SrRuO3 (C2221), K dopant on a Sr site (K_Sr) (10-fold site), sublattice concentration 1/8 | HSE06 (remark: doubtful: the cell isn't fully relaxed) | ΔE_sub: 3.65 eV
FeIr7 (I4/mmm), Ru substituting for Fe, 1 in 4 | HSE06 (remark: doubtful: it includes the strain energy of another functional's geometry) | ΔE_sub: 0.76 eV
TiPt5P (P4/mmm), Te dopant on a P site (Te_P), sublattice concentration 1/4 | r2SCAN+SOC | ΔE_sub: 2.64 eV
ZrTi2N3 (P-3m1), P dopant on a N site (P_N) (site 2 of 4), sublattice concentration 1/24 | HSE06 | ΔE_sub: 3.37 eV